Relaxed structures from a DFT study of the Pd adatom on Si-terminated MnP-type PdSi(001)

They can include metastable forms and reference structures, such as a clean host or a free molecule. Learned potentials proposed many of the starting structures, and made any amorphous part.

A slab (Pd37Si42), relaxed in r2SCAN with the first 36 atoms held:
79
Lattice="10.3501 5.5832 0 0 11.1664 0 0 0 24" pbc="T T F"
Si 0.863 4.601 6.5
Si 4.313 4.601 6.5
Si 7.763 4.601 6.5
Si 0.863 10.184 6.5
Si 4.313 10.184 6.5
Si 7.763 10.184 6.5
Pd 2.588 2.808 7.228
Pd 2.588 8.391 7.228
Pd 6.038 8.391 7.228
Pd 9.488 8.391 7.228
Pd 6.038 13.975 7.228
Pd 9.488 13.975 7.228
Pd 2.588 5.6 7.951
Pd 6.038 5.6 7.951
Pd 9.488 5.6 7.951
Pd 2.588 11.183 7.951
Pd 6.038 11.183 7.951
Pd 9.488 11.183 7.951
Si 0.863 1.809 8.679
Si 0.863 7.392 8.679
Si 4.313 7.393 8.679
Si 7.763 7.393 8.679
Si 4.313 12.976 8.679
Si 7.763 12.976 8.679
Si 2.588 3.774 9.565
Si 6.038 3.774 9.565
Si 2.588 9.357 9.565
Si 6.038 9.357 9.565
Si 9.488 9.357 9.565
Si 9.488 14.94 9.565
Pd 0.863 5.567 10.294
Pd 4.313 5.567 10.294
Pd 7.763 5.567 10.294
Pd 0.863 11.15 10.294
Pd 4.313 11.15 10.294
Pd 7.763 11.15 10.294
Pd 4.317 2.745 10.94
Pd 0.915 2.792 11.002
Pd 0.854 8.346 10.969
Pd 7.778 8.327 10.969
Pd 4.293 8.354 10.984
Pd 7.757 13.96 11.037
Si 6.057 6.544 11.767
Si 9.465 6.524 11.788
Si 2.577 6.551 11.792
Si 2.582 12.102 11.772
Si 6.034 12.102 11.792
Si 9.496 12.146 11.777
Si 4.33 4.581 12.535
Si 7.717 10.134 12.568
Si 0.933 4.642 12.741
Si 4.323 10.123 12.726
Si 0.791 10.217 12.651
Si 7.679 4.544 12.81
Pd 6.068 8.444 13.242
Pd 9.556 8.422 13.247
Pd 2.734 2.757 13.295
Pd 2.486 8.449 13.272
Pd 5.903 13.944 13.324
Pd 9.645 13.997 13.324
Pd 5.775 5.638 14.102
Pd 2.862 5.677 14.125
Pd 9.28 11.151 14.061
Pd 9.335 5.703 14.239
Pd 6.198 11.142 14.217
Pd 2.52 11.162 14.154
Si 0.935 1.767 14.737
Si 7.746 13.036 14.66
Si 4.294 7.634 14.892
Si 4.343 12.613 14.962
Si 4.382 3.821 15.183
Si 8.152 7.667 15.171
Si 0.89 5.777 15.531
Si 0.58 8.087 15.598
Si 6.187 8.936 15.638
Si 2.619 9.226 15.624
Si 8.921 14.854 15.642
Si 9.895 9.268 15.653
Pd 1.995 3.656 15.852

A slab (Pd37Si42), relaxed in r2SCAN with the first 36 atoms held:
79
Lattice="10.3501 5.5832 0 0 11.1664 0 0 0 24" pbc="T T F"
Si 0.863 4.601 6.5
Si 4.313 4.601 6.5
Si 7.763 4.601 6.5
Si 0.863 10.184 6.5
Si 4.313 10.184 6.5
Si 7.763 10.184 6.5
Pd 2.588 2.808 7.228
Pd 2.588 8.391 7.228
Pd 6.038 8.391 7.228
Pd 9.488 8.391 7.228
Pd 6.038 13.975 7.228
Pd 9.488 13.975 7.228
Pd 2.588 5.6 7.951
Pd 6.038 5.6 7.951
Pd 9.488 5.6 7.951
Pd 2.588 11.183 7.951
Pd 6.038 11.183 7.951
Pd 9.488 11.183 7.951
Si 0.863 1.809 8.679
Si 0.863 7.392 8.679
Si 4.313 7.393 8.679
Si 7.763 7.393 8.679
Si 4.313 12.976 8.679
Si 7.763 12.976 8.679
Si 2.588 3.774 9.565
Si 6.038 3.774 9.565
Si 2.588 9.357 9.565
Si 6.038 9.357 9.565
Si 9.488 9.357 9.565
Si 9.488 14.94 9.565
Pd 0.863 5.567 10.294
Pd 4.313 5.567 10.294
Pd 7.763 5.567 10.294
Pd 0.863 11.15 10.294
Pd 4.313 11.15 10.294
Pd 7.763 11.15 10.294
Pd 4.315 2.74 10.903
Pd 0.811 2.768 10.977
Pd 0.869 8.361 11.007
Pd 4.311 8.355 11.037
Pd 7.759 8.357 10.962
Pd 7.824 13.948 11.007
Si 2.604 12.118 11.741
Si 6.024 12.116 11.727
Si 2.568 6.512 11.8
Si 6.061 6.508 11.777
Si 9.476 6.565 11.822
Si 9.497 12.17 11.792
Si 4.261 4.541 12.556
Si 0.963 10.291 12.614
Si 0.793 4.505 12.715
Si 7.663 10.242 12.659
Si 7.852 4.549 12.757
Si 4.348 10.044 12.765
Pd 2.634 2.837 13.156
Pd 5.946 13.998 13.155
Pd 6.184 8.302 13.339
Pd 9.292 8.519 13.319
Pd 2.487 8.309 13.396
Pd 9.609 14.034 13.433
Pd 2.601 5.421 14.144
Pd 5.95 5.427 14.117
Pd 2.767 11.248 14.065
Pd 5.945 11.314 14.081
Pd 9.683 5.823 14.229
Pd 9.401 11.303 14.158
Si 4.302 7.109 14.66
Si 7.751 13.044 14.691
Si 0.936 7.037 14.989
Si 4.263 13.015 15.037
Si 7.651 6.845 15.074
Si 0.722 9.697 15.069
Si 0.23 2.207 15.342
Pd 4.455 9.294 15.405
Si 2.37 3.26 15.509
Si 6.123 3.348 15.564
Si 8.993 9.504 15.669
Si 6.766 8.834 15.879
Si 2.308 8.534 16.25

A slab (Pd37Si42), relaxed in r2SCAN with the first 36 atoms held:
79
Lattice="10.3501 5.5832 0 0 11.1664 0 0 0 24" pbc="T T F"
Si 0.863 4.601 6.5
Si 4.313 4.601 6.5
Si 7.763 4.601 6.5
Si 0.863 10.184 6.5
Si 4.313 10.184 6.5
Si 7.763 10.184 6.5
Pd 2.588 2.808 7.228
Pd 2.588 8.391 7.228
Pd 6.038 8.391 7.228
Pd 9.488 8.391 7.228
Pd 6.038 13.975 7.228
Pd 9.488 13.975 7.228
Pd 2.588 5.6 7.951
Pd 6.038 5.6 7.951
Pd 9.488 5.6 7.951
Pd 2.588 11.183 7.951
Pd 6.038 11.183 7.951
Pd 9.488 11.183 7.951
Si 0.863 1.809 8.679
Si 0.863 7.392 8.679
Si 4.313 7.393 8.679
Si 7.763 7.393 8.679
Si 4.313 12.976 8.679
Si 7.763 12.976 8.679
Si 2.588 3.774 9.565
Si 6.038 3.774 9.565
Si 2.588 9.357 9.565
Si 6.038 9.357 9.565
Si 9.488 9.357 9.565
Si 9.488 14.94 9.565
Pd 0.863 5.567 10.294
Pd 4.313 5.567 10.294
Pd 7.763 5.567 10.294
Pd 0.863 11.15 10.294
Pd 4.313 11.15 10.294
Pd 7.763 11.15 10.294
Pd 0.831 2.776 10.959
Pd 4.303 2.756 10.963
Pd 0.872 8.339 10.963
Pd 7.762 8.323 11.002
Pd 4.344 8.359 10.958
Pd 7.762 13.962 10.988
Si 2.584 6.476 11.802
Si 6.027 6.597 11.786
Si 9.498 6.597 11.786
Si 2.591 12.059 11.802
Si 6.017 12.131 11.769
Si 9.508 12.131 11.769
Si 4.282 4.535 12.62
Si 0.893 10.118 12.62
Si 7.763 10.119 12.584
Si 0.843 4.607 12.733
Si 7.762 4.617 12.703
Si 4.332 10.192 12.733
Pd 2.506 2.808 13.185
Pd 2.67 8.392 13.185
Pd 5.988 14.011 13.254
Pd 9.536 14.012 13.254
Pd 5.942 8.449 13.351
Pd 9.582 8.448 13.352
Pd 5.92 5.579 14.037
Pd 9.605 5.579 14.037
Pd 2.758 5.461 14.169
Pd 2.416 11.045 14.169
Pd 6.221 11.246 14.157
Pd 9.305 11.246 14.157
Si 7.762 13.061 14.651
Si 1.132 1.777 15.038
Si 4.042 7.359 15.038
Si 7.762 9.318 15.002
Si 2.987 3.29 15.503
Si 0.192 7.477 15.455
Si 2.188 8.873 15.502
Si 4.982 13.059 15.454
Si 6.483 3.679 15.724
Si 6.276 7.521 15.698
Si 9.247 7.522 15.7
Si 9.04 14.846 15.724
Pd 7.762 5.67 16.125

A slab (Pd37Si42), relaxed in r2SCAN with the first 36 atoms held:
79
Lattice="10.3501 5.5832 0 0 11.1664 0 0 0 24" pbc="T T F"
Si 0.863 4.601 6.5
Si 4.313 4.601 6.5
Si 7.763 4.601 6.5
Si 0.863 10.184 6.5
Si 4.313 10.184 6.5
Si 7.763 10.184 6.5
Pd 2.588 2.808 7.228
Pd 2.588 8.391 7.228
Pd 6.038 8.391 7.228
Pd 9.488 8.391 7.228
Pd 6.038 13.975 7.228
Pd 9.488 13.975 7.228
Pd 2.588 5.6 7.951
Pd 6.038 5.6 7.951
Pd 9.488 5.6 7.951
Pd 2.588 11.183 7.951
Pd 6.038 11.183 7.951
Pd 9.488 11.183 7.951
Si 0.863 1.809 8.679
Si 0.863 7.392 8.679
Si 4.313 7.393 8.679
Si 7.763 7.393 8.679
Si 4.313 12.976 8.679
Si 7.763 12.976 8.679
Si 2.588 3.774 9.565
Si 6.038 3.774 9.565
Si 2.588 9.357 9.565
Si 6.038 9.357 9.565
Si 9.488 9.357 9.565
Si 9.488 14.94 9.565
Pd 0.863 5.567 10.294
Pd 4.313 5.567 10.294
Pd 7.763 5.567 10.294
Pd 0.863 11.15 10.294
Pd 4.313 11.15 10.294
Pd 7.763 11.15 10.294
Pd 4.34 2.771 10.925
Pd 0.814 2.761 11.019
Pd 0.869 8.34 10.971
Pd 7.739 8.339 11.03
Pd 4.369 8.353 10.973
Pd 7.746 13.952 11.011
Si 2.579 6.49 11.747
Si 2.593 12.125 11.713
Si 6.033 6.593 11.792
Si 9.495 12.117 11.797
Si 6.029 12.164 11.783
Si 9.473 6.528 11.868
Si 4.306 4.616 12.586
Si 0.937 10.151 12.608
Si 4.302 10.191 12.633
Si 7.722 10.211 12.624
Si 7.705 4.546 12.742
Si 0.884 4.456 12.755
Pd 2.737 2.82 13.184
Pd 2.669 8.384 13.193
Pd 5.875 14.009 13.293
Pd 9.572 13.989 13.276
Pd 5.952 8.485 13.42
Pd 9.322 8.335 13.517
Pd 5.786 5.771 14.068
Pd 9.551 11.145 14.122
Pd 2.62 11.216 14.127
Pd 5.952 11.255 14.083
Pd 2.663 5.566 14.188
Pd 9.967 5.683 14.304
Si 0.94 7.261 14.613
Si 0.996 2 14.776
Si 7.879 6.645 14.932
Si 7.672 9.676 15.049
Si 4.208 12.932 15.034
Si 4.117 7.434 15.072
Pd 7.824 15.234 15.09
Si 6.537 13.2 15.529
Si 2.608 3.512 15.63
Si 2.48 9.233 15.566
Si 8.924 12.948 15.742
Si 10.341 14.838 15.755
Si 6.29 7.928 16.027

A slab (Pd37Si42), relaxed in r2SCAN with the first 36 atoms held:
79
Lattice="10.3501 5.5832 0 0 11.1664 0 0 0 24" pbc="T T F"
Si 0.863 4.601 6.5
Si 4.313 4.601 6.5
Si 7.763 4.601 6.5
Si 0.863 10.184 6.5
Si 4.313 10.184 6.5
Si 7.763 10.184 6.5
Pd 2.588 2.808 7.228
Pd 2.588 8.391 7.228
Pd 6.038 8.391 7.228
Pd 9.488 8.391 7.228
Pd 6.038 13.975 7.228
Pd 9.488 13.975 7.228
Pd 2.588 5.6 7.951
Pd 6.038 5.6 7.951
Pd 9.488 5.6 7.951
Pd 2.588 11.183 7.951
Pd 6.038 11.183 7.951
Pd 9.488 11.183 7.951
Si 0.863 1.809 8.679
Si 0.863 7.392 8.679
Si 4.313 7.393 8.679
Si 7.763 7.393 8.679
Si 4.313 12.976 8.679
Si 7.763 12.976 8.679
Si 2.588 3.774 9.565
Si 6.038 3.774 9.565
Si 2.588 9.357 9.565
Si 6.038 9.357 9.565
Si 9.488 9.357 9.565
Si 9.488 14.94 9.565
Pd 0.863 5.567 10.294
Pd 4.313 5.567 10.294
Pd 7.763 5.567 10.294
Pd 0.863 11.15 10.294
Pd 4.313 11.15 10.294
Pd 7.763 11.15 10.294
Pd 7.76 8.349 10.95
Pd 0.819 2.782 10.981
Pd 4.342 2.762 10.955
Pd 0.863 8.317 10.986
Pd 4.318 8.352 11.036
Pd 7.777 13.956 11.038
Si 2.595 12.155 11.693
Si 2.584 6.509 11.809
Si 6.058 6.505 11.782
Si 9.464 6.527 11.796
Si 9.497 12.113 11.794
Si 6.014 12.158 11.8
Si 0.946 10.166 12.538
Si 4.313 4.609 12.6
Si 7.572 10.24 12.63
Si 0.818 4.543 12.734
Si 4.237 10.094 12.708
Si 7.832 4.547 12.809
Pd 2.64 2.897 13.153
Pd 6.23 8.372 13.296
Pd 9.337 8.395 13.319
Pd 5.97 14.013 13.347
Pd 2.514 8.341 13.407
Pd 9.632 13.923 13.365
Pd 5.916 5.62 14.086
Pd 9.858 5.718 14.134
Pd 9.321 11.081 14.093
Pd 2.536 11.333 14.068
Pd 2.652 5.605 14.209
Pd 5.558 11.4 14.22
Si 0.85 2.052 14.698
Si 4.405 7.431 14.742
Si 7.73 12.71 14.719
Si 0.79 7.021 14.915
Si 7.859 6.664 15.14
Si 1.234 9.637 15.138
Si 4.027 13.142 15.055
Si 7.912 9.034 15.293
Pd 7.948 15.198 15.304
Si 2.368 3.594 15.618
Si 5.572 9.393 15.552
Si 6.087 13.783 15.963
Si 9.938 14.149 16.313

A slab (Pd37Si42), relaxed in r2SCAN with the first 36 atoms held:
79
Lattice="10.3501 5.5832 0 0 11.1664 0 0 0 24" pbc="T T F"
Si 0.863 4.601 6.5
Si 4.313 4.601 6.5
Si 7.763 4.601 6.5
Si 0.863 10.184 6.5
Si 4.313 10.184 6.5
Si 7.763 10.184 6.5
Pd 2.588 2.808 7.228
Pd 2.588 8.391 7.228
Pd 6.038 8.391 7.228
Pd 9.488 8.391 7.228
Pd 6.038 13.975 7.228
Pd 9.488 13.975 7.228
Pd 2.588 5.6 7.951
Pd 6.038 5.6 7.951
Pd 9.488 5.6 7.951
Pd 2.588 11.183 7.951
Pd 6.038 11.183 7.951
Pd 9.488 11.183 7.951
Si 0.863 1.809 8.679
Si 0.863 7.392 8.679
Si 4.313 7.393 8.679
Si 7.763 7.393 8.679
Si 4.313 12.976 8.679
Si 7.763 12.976 8.679
Si 2.588 3.774 9.565
Si 6.038 3.774 9.565
Si 2.588 9.357 9.565
Si 6.038 9.357 9.565
Si 9.488 9.357 9.565
Si 9.488 14.94 9.565
Pd 0.863 5.567 10.294
Pd 4.313 5.567 10.294
Pd 7.763 5.567 10.294
Pd 0.863 11.15 10.294
Pd 4.313 11.15 10.294
Pd 7.763 11.15 10.294
Pd 4.287 2.772 10.899
Pd 0.816 2.765 11.006
Pd 4.343 8.344 11.032
Pd 0.869 8.36 10.964
Pd 7.771 8.355 10.983
Pd 7.785 13.928 10.979
Si 2.618 12.095 11.744
Si 6.016 12.124 11.733
Si 2.587 6.515 11.795
Si 9.472 6.562 11.784
Si 9.501 12.153 11.783
Si 6.042 6.537 11.852
Si 4.311 4.61 12.646
Si 7.713 10.273 12.606
Si 0.78 4.489 12.719
Si 7.801 4.488 12.67
Si 0.921 10.24 12.653
Si 4.337 10.043 12.77
Pd 5.892 13.995 13.148
Pd 2.7 2.802 13.19
Pd 2.494 8.379 13.272
Pd 9.621 14.069 13.293
Pd 6.221 8.402 13.354
Pd 9.371 8.403 13.417
Pd 2.521 5.414 14.149
Pd 6.162 5.387 14.107
Pd 9.488 5.661 14.148
Pd 2.642 11.261 14.136
Pd 5.931 11.273 14.059
Pd 9.431 11.333 14.184
Si 0.844 1.777 14.703
Si 7.656 7.103 14.924
Si 0.901 7.238 14.886
Si 4.399 12.975 15.041
Si 7.95 9.711 15.085
Pd 4.359 9.314 15.319
Si 8.48 13.231 15.408
Si 3.29 7.207 15.54
Si 6.338 14.339 15.475
Si 2.477 3.232 15.596
Si 1.977 9.272 15.711
Si 9.952 15.025 15.71
Si 6.396 8.549 16.316

A slab (Pd37Si42), relaxed in r2SCAN with the first 36 atoms held:
79
Lattice="10.3501 5.5832 0 0 11.1664 0 0 0 24" pbc="T T F"
Si 0.863 4.601 6.5
Si 4.313 4.601 6.5
Si 7.763 4.601 6.5
Si 0.863 10.184 6.5
Si 4.313 10.184 6.5
Si 7.763 10.184 6.5
Pd 2.588 2.808 7.228
Pd 2.588 8.391 7.228
Pd 6.038 8.391 7.228
Pd 9.488 8.391 7.228
Pd 6.038 13.975 7.228
Pd 9.488 13.975 7.228
Pd 2.588 5.6 7.951
Pd 6.038 5.6 7.951
Pd 9.488 5.6 7.951
Pd 2.588 11.183 7.951
Pd 6.038 11.183 7.951
Pd 9.488 11.183 7.951
Si 0.863 1.809 8.679
Si 0.863 7.392 8.679
Si 4.313 7.393 8.679
Si 7.763 7.393 8.679
Si 4.313 12.976 8.679
Si 7.763 12.976 8.679
Si 2.588 3.774 9.565
Si 6.038 3.774 9.565
Si 2.588 9.357 9.565
Si 6.038 9.357 9.565
Si 9.488 9.357 9.565
Si 9.488 14.94 9.565
Pd 0.863 5.567 10.294
Pd 4.313 5.567 10.294
Pd 7.763 5.567 10.294
Pd 0.863 11.15 10.294
Pd 4.313 11.15 10.294
Pd 7.763 11.15 10.294
Pd 4.358 2.745 10.928
Pd 0.828 2.773 10.99
Pd 0.885 8.322 11.006
Pd 7.736 8.322 10.998
Pd 7.793 13.957 11.037
Pd 4.309 8.35 11.053
Si 2.592 12.13 11.691
Si 2.593 6.522 11.803
Si 6.047 6.591 11.792
Si 6.011 12.137 11.78
Si 9.499 12.135 11.751
Si 9.447 6.528 11.879
Si 4.392 4.565 12.532
Si 0.884 10.193 12.564
Si 7.636 10.209 12.576
Si 0.925 4.5 12.747
Si 4.232 10.146 12.708
Si 7.808 4.544 12.781
Pd 2.72 2.83 13.153
Pd 5.953 13.977 13.307
Pd 2.564 8.36 13.431
Pd 9.316 8.416 13.411
Pd 6.058 8.484 13.418
Pd 9.691 13.908 13.418
Pd 5.869 5.673 14.038
Pd 9.459 11.133 14.036
Pd 2.507 11.291 14.046
Pd 2.852 5.49 14.13
Pd 5.791 11.315 14.154
Pd 9.901 5.799 14.308
Si 0.869 2.159 14.695
Si 7.82 12.685 14.718
Si 0.925 6.803 14.862
Si 4.319 7.37 14.964
Si 0.903 9.565 15.073
Si 7.673 9.842 15.069
Si 4.08 12.967 15.057
Pd 7.869 15.175 15.164
Si 7.845 6.415 15.304
Si 2.523 3.532 15.621
Si 6.129 13.683 15.932
Si 6.4 8.077 16.002
Si 2.315 8.098 16.197

A slab (Pd37Si42), relaxed in r2SCAN with the first 36 atoms held:
79
Lattice="10.3501 5.5832 0 0 11.1664 0 0 0 24" pbc="T T F"
Si 0.863 4.601 6.5
Si 4.313 4.601 6.5
Si 7.763 4.601 6.5
Si 0.863 10.184 6.5
Si 4.313 10.184 6.5
Si 7.763 10.184 6.5
Pd 2.588 2.808 7.228
Pd 2.588 8.391 7.228
Pd 6.038 8.391 7.228
Pd 9.488 8.391 7.228
Pd 6.038 13.975 7.228
Pd 9.488 13.975 7.228
Pd 2.588 5.6 7.951
Pd 6.038 5.6 7.951
Pd 9.488 5.6 7.951
Pd 2.588 11.183 7.951
Pd 6.038 11.183 7.951
Pd 9.488 11.183 7.951
Si 0.863 1.809 8.679
Si 0.863 7.392 8.679
Si 4.313 7.393 8.679
Si 7.763 7.393 8.679
Si 4.313 12.976 8.679
Si 7.763 12.976 8.679
Si 2.588 3.774 9.565
Si 6.038 3.774 9.565
Si 2.588 9.357 9.565
Si 6.038 9.357 9.565
Si 9.488 9.357 9.565
Si 9.488 14.94 9.565
Pd 0.863 5.567 10.294
Pd 4.313 5.567 10.294
Pd 7.763 5.567 10.294
Pd 0.863 11.15 10.294
Pd 4.313 11.15 10.294
Pd 7.763 11.15 10.294
Pd 4.289 2.791 10.916
Pd 7.791 8.36 10.946
Pd 0.823 2.78 11.005
Pd 4.29 8.327 11.011
Pd 0.891 8.358 10.975
Pd 7.783 13.912 10.967
Si 2.608 12.122 11.746
Si 6.009 12.091 11.746
Si 6.047 6.506 11.849
Si 9.469 6.58 11.765
Si 9.502 12.143 11.768
Si 2.593 6.532 11.861
Si 7.811 4.483 12.605
Si 7.712 10.283 12.614
Si 0.804 4.512 12.735
Si 4.332 4.63 12.744
Si 4.249 10.093 12.658
Si 0.897 10.245 12.704
Pd 2.68 2.823 13.208
Pd 6.181 8.486 13.19
Pd 5.924 13.941 13.167
Pd 9.593 14.057 13.252
Pd 2.489 8.425 13.366
Pd 9.367 8.427 13.372
Pd 6.262 5.299 14.139
Pd 9.37 5.697 14.116
Pd 5.793 11.165 14.125
Pd 2.485 5.483 14.189
Pd 2.684 11.253 14.165
Pd 9.406 11.29 14.169
Si 0.818 1.71 14.695
Si 7.464 7.234 14.905
Si 0.779 7.29 14.887
Si 4.384 12.992 15.011
Pd 4.63 7.24 15.067
Si 8.009 9.625 15.193
Si 8.47 13.235 15.399
Si 6.318 14.338 15.511
Si 2.431 3.182 15.617
Si 5.744 9.186 15.657
Si 1.932 9.411 15.687
Si 9.907 15.06 15.66
Si 2.71 7.251 16.284

A slab (Pd37Si42), relaxed in r2SCAN with the first 36 atoms held:
79
Lattice="10.3501 5.5832 0 0 11.1664 0 0 0 24" pbc="T T F"
Si 0.863 4.601 6.5
Si 4.313 4.601 6.5
Si 7.763 4.601 6.5
Si 0.863 10.184 6.5
Si 4.313 10.184 6.5
Si 7.763 10.184 6.5
Pd 2.588 2.808 7.228
Pd 2.588 8.391 7.228
Pd 6.038 8.391 7.228
Pd 9.488 8.391 7.228
Pd 6.038 13.975 7.228
Pd 9.488 13.975 7.228
Pd 2.588 5.6 7.951
Pd 6.038 5.6 7.951
Pd 9.488 5.6 7.951
Pd 2.588 11.183 7.951
Pd 6.038 11.183 7.951
Pd 9.488 11.183 7.951
Si 0.863 1.809 8.679
Si 0.863 7.392 8.679
Si 4.313 7.393 8.679
Si 7.763 7.393 8.679
Si 4.313 12.976 8.679
Si 7.763 12.976 8.679
Si 2.588 3.774 9.565
Si 6.038 3.774 9.565
Si 2.588 9.357 9.565
Si 6.038 9.357 9.565
Si 9.488 9.357 9.565
Si 9.488 14.94 9.565
Pd 0.863 5.567 10.294
Pd 4.313 5.567 10.294
Pd 7.763 5.567 10.294
Pd 0.863 11.15 10.294
Pd 4.313 11.15 10.294
Pd 7.763 11.15 10.294
Pd 4.354 2.754 10.938
Pd 0.843 2.788 10.979
Pd 0.874 8.325 10.992
Pd 7.753 8.349 10.96
Pd 4.294 8.361 11.043
Pd 7.782 13.949 11.026
Si 2.601 12.14 11.706
Si 2.575 6.532 11.811
Si 6.056 6.53 11.784
Si 9.477 6.535 11.798
Si 6.004 12.147 11.799
Si 9.483 12.069 11.776
Si 4.388 4.612 12.546
Si 0.941 10.164 12.593
Si 7.552 10.239 12.629
Si 0.855 4.561 12.766
Si 7.817 4.565 12.771
Si 4.227 10.058 12.776
Pd 2.7 2.894 13.143
Pd 6.172 8.399 13.307
Pd 9.378 8.43 13.3
Pd 5.977 14.043 13.313
Pd 9.606 13.848 13.357
Pd 2.419 8.34 13.467
Pd 2.534 11.33 14.024
Pd 2.808 5.565 14.128
Pd 5.889 5.67 14.116
Pd 9.257 11.073 14.139
Pd 9.928 5.851 14.183
Pd 5.559 11.463 14.235
Si 0.919 2.13 14.672
Si 7.761 12.78 14.754
Si 4.339 7.512 14.903
Si 0.793 6.652 14.963
Si 7.853 6.781 15.04
Si 4.104 13.203 15.061
Si 0.453 9.475 15.19
Pd 8.076 15.31 15.176
Si 7.924 9.142 15.258
Si 2.43 3.636 15.629
Si 5.616 9.468 15.572
Si 6.168 14.015 15.902
Si 2.151 8.158 16.121

A slab (Pd37Si42), relaxed in r2SCAN with the first 36 atoms held:
79
Lattice="10.3501 5.5832 0 0 11.1664 0 0 0 24" pbc="T T F"
Si 0.863 4.601 6.5
Si 4.313 4.601 6.5
Si 7.763 4.601 6.5
Si 0.863 10.184 6.5
Si 4.313 10.184 6.5
Si 7.763 10.184 6.5
Pd 2.588 2.808 7.228
Pd 2.588 8.391 7.228
Pd 6.038 8.391 7.228
Pd 9.488 8.391 7.228
Pd 6.038 13.975 7.228
Pd 9.488 13.975 7.228
Pd 2.588 5.6 7.951
Pd 6.038 5.6 7.951
Pd 9.488 5.6 7.951
Pd 2.588 11.183 7.951
Pd 6.038 11.183 7.951
Pd 9.488 11.183 7.951
Si 0.863 1.809 8.679
Si 0.863 7.392 8.679
Si 4.313 7.393 8.679
Si 7.763 7.393 8.679
Si 4.313 12.976 8.679
Si 7.763 12.976 8.679
Si 2.588 3.774 9.565
Si 6.038 3.774 9.565
Si 2.588 9.357 9.565
Si 6.038 9.357 9.565
Si 9.488 9.357 9.565
Si 9.488 14.94 9.565
Pd 0.863 5.567 10.294
Pd 4.313 5.567 10.294
Pd 7.763 5.567 10.294
Pd 0.863 11.15 10.294
Pd 4.313 11.15 10.294
Pd 7.763 11.15 10.294
Pd 0.799 2.767 11.013
Pd 4.356 2.762 10.95
Pd 0.878 8.344 10.968
Pd 4.318 8.345 11.034
Pd 7.761 8.321 11.01
Pd 7.76 13.959 11.012
Si 9.5 12.115 11.741
Si 2.596 12.161 11.703
Si 2.575 6.498 11.805
Si 6.044 6.587 11.783
Si 6.017 12.155 11.775
Si 9.467 6.505 11.901
Si 4.358 4.604 12.574
Si 0.965 10.191 12.592
Si 7.616 10.2 12.583
Si 0.918 4.544 12.723
Si 4.285 10.119 12.678
Si 7.815 4.563 12.756
Pd 2.682 2.885 13.17
Pd 2.479 8.379 13.328
Pd 9.601 13.933 13.28
Pd 5.964 14.001 13.323
Pd 6.083 8.465 13.421
Pd 9.247 8.296 13.556
Pd 5.883 5.703 14.034
Pd 9.445 11.104 14.023
Pd 2.724 11.318 14.12
Pd 5.821 11.33 14.145
Pd 2.802 5.601 14.211
Pd 10.057 5.681 14.347
Si 7.85 12.723 14.704
Si 0.925 2.092 14.766
Si 0.857 6.888 14.89
Si 4.273 7.481 14.968
Si 4.153 13.104 15.009
Si 7.95 6.567 15.055
Si 7.684 9.775 15.091
Pd 7.929 15.233 15.145
Si 0.663 9.201 15.312
Si 2.518 3.577 15.634
Si 2.977 9.448 15.649
Si 6.4 7.979 16.022
Si 6.204 13.715 15.971

A slab (Pd49Si56), relaxed in r2SCAN with the first 48 atoms held:
105
Lattice="6.9001 -11.1664 0 6.9001 11.1664 0 0 0 24" pbc="T T F"
Si 4.313 -6.566 6.5
Si 7.763 -6.566 6.5
Si 0.863 -0.982 6.5
Si 4.313 -0.982 6.5
Si 7.763 -0.982 6.5
Si 11.213 -0.982 6.5
Si 4.313 4.601 6.5
Si 7.763 4.601 6.5
Pd 6.038 -8.358 7.228
Pd 2.587 -2.775 7.228
Pd 6.038 -2.775 7.228
Pd 9.488 -2.775 7.228
Pd 2.587 2.808 7.228
Pd 6.038 2.808 7.228
Pd 9.488 2.808 7.228
Pd 6.038 8.391 7.228
Pd 6.038 -5.567 7.951
Pd 9.488 -5.567 7.951
Pd 2.587 0.017 7.951
Pd 6.038 0.016 7.951
Pd 9.488 0.017 7.951
Pd 12.938 0.017 7.951
Pd 6.038 5.6 7.951
Pd 9.488 5.6 7.951
Si 7.763 -9.357 8.679
Si 4.313 -3.774 8.679
Si 7.763 -3.774 8.679
Si 11.213 -3.774 8.679
Si 4.313 1.809 8.679
Si 7.763 1.809 8.679
Si 11.213 1.809 8.679
Si 7.763 7.393 8.679
Si 6.038 -7.393 9.565
Si 2.587 -1.809 9.565
Si 6.038 -1.809 9.565
Si 9.488 -1.809 9.565
Si 2.587 3.774 9.565
Si 6.038 3.774 9.565
Si 9.488 3.774 9.565
Si 6.038 9.357 9.565
Pd 4.313 -5.6 10.294
Pd 7.763 -5.6 10.294
Pd 0.863 -0.016 10.294
Pd 4.313 -0.016 10.294
Pd 7.763 -0.017 10.294
Pd 11.213 -0.017 10.294
Pd 4.313 5.567 10.294
Pd 7.763 5.567 10.294
Pd 7.763 2.767 10.922
Pd 7.763 -8.39 10.978
Pd 7.764 -2.852 10.986
Pd 4.342 -2.796 10.981
Pd 11.183 -2.796 10.981
Pd 4.311 2.766 10.959
Pd 11.213 2.766 10.959
Pd 7.763 8.354 11
Si 6.018 -4.583 11.788
Si 9.508 -4.584 11.789
Si 2.613 0.935 11.778
Si 12.912 0.936 11.777
Si 6.028 0.952 11.758
Si 9.496 0.951 11.758
Si 6.016 6.533 11.792
Si 9.508 6.533 11.793
Si 4.272 -6.613 12.644
Si 7.764 -1.089 12.586
Si 4.352 4.554 12.644
Si 7.763 -6.595 12.67
Si 0.863 -1.043 12.689
Si 4.403 -0.932 12.735
Si 11.122 -0.932 12.735
Si 7.763 4.577 12.655
Pd 6.008 -8.355 13.25
Pd 6.087 2.855 13.188
Pd 9.438 2.854 13.189
Pd 2.692 -2.74 13.257
Pd 2.617 2.812 13.25
Pd 5.933 8.426 13.256
Pd 5.955 -2.736 13.354
Pd 9.573 -2.737 13.358
Pd 5.971 -5.624 14.01
Pd 9.553 -5.623 14.013
Pd 6.325 0.077 14.096
Pd 9.202 0.078 14.097
Pd 2.578 0.027 14.168
Pd 12.946 0.028 14.167
Pd 5.995 5.501 14.204
Pd 9.53 5.499 14.205
Si 7.763 7.226 14.545
Si 7.763 -9.438 14.691
Si 7.761 1.983 14.937
Si 7.762 -1.888 15.038
Si 3.828 -3.787 15.31
Si 4.786 7.38 15.301
Si 3.749 1.917 15.374
Si 11.771 1.916 15.37
Si 5.779 3.272 15.536
Si 9.742 3.272 15.538
Si 6.191 -3.712 15.649
Si 2.135 -2.025 15.626
Si 6.483 9.143 15.624
Si 6.492 -7.552 15.669
Si 9.029 -7.551 15.67
Si 9.327 -3.712 15.656
Pd 7.76 -5.538 16.104
